Computed values

Q: What does DFT-PBEsol give for a neutral Nb vacancy in Nb2CrMn in P4/mmm (32-atom cell)?
A: The density of electronic states g(E) within roughly 0.4 eV on either side of the Fermi level is 1.012 states/eV per atom.

Q: What does r²SCAN-L give for Ni2CuZn5 in I4/mmm?
A: The density of electronic states g(E) within roughly 0.4 eV on either side of the Fermi level is 0.398 states/eV per atom.

Task: estimate the DFT-PBEsol result for FeCo2NiPd in P-1.
Answer: density of electronic states g(E) within roughly 0.4 eV on either side of the Fermi level 1.064 states/eV per atom, spin polarization near the Fermi level -55.67 %, max. atomic spin moment ms 2.593 Bohr magnetons and FeCo2Ni2–FeCo2Pd2 mixing energy (C2/m endmembers as reference) 10.02 meV/atom

Task: estimate the HSE06+D3(BJ) result for N(S) (next to 3 Ta) in TaSn2S2Se4 in P3m1 (1 in 8).
Answer: density of electronic states g(E) within roughly 0.4 eV on either side of the Fermi level 0.146 states/eV per atom

Task: estimate the DFT-HSE06 result for V(W)^0 in NbWMoCo5 in Amm2 (32-atom cell).
Answer: density of electronic states g(E) within roughly 0.4 eV on either side of the Fermi level 0.440 states/eV per atom, spin polarization near the Fermi level 8.72 %, net μ_spin per cell 35.75 Bohr magnetons and max. atomic spin moment ms 2.088 Bohr magnetons

In the lab, Fe3O4 (Fd-3m) shows an ordered moment of 3.82 μB (for Fe, A site, polarized neutron diffraction).
Task: estimate the MGGAC result for CaTi2O4-type Fe3O4 (remark: not the ground state).
Answer: density of electronic states g(E) within roughly 0.4 eV on either side of the Fermi level 0.294 states/eV per atom, spin polarization near the Fermi level -99.79 % and max. atomic spin moment ms 4.111 Bohr magnetons

Task: estimate the WC result for Sb(Ti) in TiN (1 in 27).
Answer: density of electronic states g(E) within roughly 0.4 eV on either side of the Fermi level 0.397 states/eV per atom

Task: estimate the DFT-PBEsol result for As(Bi) in Sc2BiO2 in I4/mmm (1 in 5).
Answer: density of electronic states g(E) within roughly 0.4 eV on either side of the Fermi level 0.138 states/eV per atom

Task: estimate the AM05 result for V(Cu)^0 in NiAgCu2 in P4/mmm (32-atom cell).
Answer: density of electronic states g(E) within roughly 0.4 eV on either side of the Fermi level 0.786 states/eV per atom

Q: What does r²SCAN+rVV10 give for YSc2Al in P4mm?
A: The density of electronic states g(E) within roughly 0.4 eV on either side of the Fermi level is 1.110 states/eV per atom.

Q: What does HSEsol give for Mo3VSe7Te in Cm?
A: The density of electronic states g(E) within roughly 0.4 eV on either side of the Fermi level is 0.321 states/eV per atom.

Q: What does DFT-r2SCAN give for Sn substituting for Al in Mo5RuAgAl in Pmm2 (1 in 4)?
A: The density of electronic states g(E) within roughly 0.4 eV on either side of the Fermi level is 0.602 states/eV per atom.

Q: What does DFT-r2SCAN give for Ti(Nb)^0 in TiNbMoGa in P4mm (32-atom cell)?
A: The density of electronic states g(E) within roughly 0.4 eV on either side of the Fermi level is 0.500 states/eV per atom.

Task: estimate the DFT-PBEsol result for As substituting for Ge in SnGeSi6 in P3m1 (1 in 4).
Answer: density of electronic states g(E) within roughly 0.4 eV on either side of the Fermi level 0.178 states/eV per atom

Q: What does DFT (LDA) give for Ge(Bi) (site 2 of 2) in CuBi4Te7 in P-3m1 (1 in 12)?
A: The density of electronic states g(E) within roughly 0.4 eV on either side of the Fermi level is 0.474 states/eV per atom.

Task: estimate the DFT-r2SCAN result for Pb(Ga) in TiRhPdGa in I-4m2 (1 in 8).
Answer: density of electronic states g(E) within roughly 0.4 eV on either side of the Fermi level 0.562 states/eV per atom

Q: What does DFT-r2SCAN give for H(i)^0 in V4SbSe8 in I-4m2 (26-atom cell)?
A: The density of electronic states g(E) within roughly 0.4 eV on either side of the Fermi level is 0.338 states/eV per atom, the spin polarization near the Fermi level is -34.31 %, the net μ_spin per cell is 6.88 Bohr magnetons and the max. atomic spin moment ms is 1.494 Bohr magnetons.

Task: estimate the r²SCAN+D3(BJ) result for Ag(Si) in 1T-SiTe2 (1 in 9).
Answer: density of electronic states g(E) within roughly 0.4 eV on either side of the Fermi level 0.374 states/eV per atom

Q: What does DFT-HSE06 give for Nb3WVC5 in R3m?
A: The density of electronic states g(E) within roughly 0.4 eV on either side of the Fermi level is 0.387 states/eV per atom.

Q: What does DFT-PBEsol give for Pb substituting for Al (site 2 of 3) in TiCu6Al6 in C2/m (1 in 12)?
A: The density of electronic states g(E) within roughly 0.4 eV on either side of the Fermi level is 0.319 states/eV per atom.

Q: What does TM give for VMo2S4 in P-1?
A: The density of electronic states g(E) within roughly 0.4 eV on either side of the Fermi level is 0.449 states/eV per atom and the max. atomic spin moment ms is 1.703 Bohr magnetons.

Task: estimate the r²SCAN+SOC result for Re(Cr) in AlB2-type CrB2 (1 in 8).
Answer: density of electronic states g(E) within roughly 0.4 eV on either side of the Fermi level 0.354 states/eV per atom, net μ_spin per cell 14.86 Bohr magnetons, max. atomic spin moment ms 2.297 Bohr magnetons and maximum absolute local orbital moment 0.078 Bohr magnetons

Q: What does DFT-HSE06 give for Sb(Al) in θ-Al2Cu in I4/mcm (6.25% Sb)?
A: The density of electronic states g(E) within roughly 0.4 eV on either side of the Fermi level is 0.255 states/eV per atom.

Q: What does LDA+SOC give for Pt substituting for Ag in Y2AgSn in P4/mmm (25% Pt)?
A: The density of electronic states g(E) within roughly 0.4 eV on either side of the Fermi level is 0.738 states/eV per atom.

Q: What does r²SCAN+D3(BJ)-ATM give for In(Pd) in PdCuZn2 in P4/mmm (1 in 8)?
A: The density of electronic states g(E) within roughly 0.4 eV on either side of the Fermi level is 0.284 states/eV per atom.

Task: estimate the DFT-PBEsol result for CuCo2O4 in Fd-3m.
Answer: density of electronic states g(E) within roughly 0.4 eV on either side of the Fermi level 0.789 states/eV per atom, spin polarization near the Fermi level -32.99 % and max. atomic spin moment ms 0.259 Bohr magnetons

Task: estimate the HISS result for Pd(Cu) in Nb2CuAl3 in P6_3/mmc (8.33% Pd).
Answer: density of electronic states g(E) within roughly 0.4 eV on either side of the Fermi level 0.208 states/eV per atom

Q: What does GAM give for V(Al)^0 (site 2 of 4) in Sc3HfAl8 in Cm (36-atom cell)?
A: The density of electronic states g(E) within roughly 0.4 eV on either side of the Fermi level is 0.576 states/eV per atom.

Task: estimate the HSE06+D3(BJ) result for Hf(Ti) in ordered Zr0.5Ti0.5Se1.5Te0.5 in P3m1 (1 in 4) (remark: doubtful).
Answer: density of electronic states g(E) within roughly 0.4 eV on either side of the Fermi level 0.139 states/eV per atom

Q: What does HISS give for Cu(Co) in CoPtNi2 in I4/mmm (1 in 8) (remark: doubtful: the cell isn't fully relaxed)?
A: The density of electronic states g(E) within roughly 0.4 eV on either side of the Fermi level is 0.238 states/eV per atom, the spin polarization near the Fermi level is -19.84 %, the net μ_spin per cell is 32.7 Bohr magnetons and the max. atomic spin moment ms is 2.605 Bohr magnetons.

Task: estimate the DFT-r2SCAN result for V(Zr)^0 (site 2 of 3) in Zr3Nb4N7 in Cm (42-atom cell).
Answer: density of electronic states g(E) within roughly 0.4 eV on either side of the Fermi level 0.227 states/eV per atom

Task: estimate the HSE12s result for B(Te) in A15 Nb3Te (1 in 8).
Answer: density of electronic states g(E) within roughly 0.4 eV on either side of the Fermi level 0.373 states/eV per atom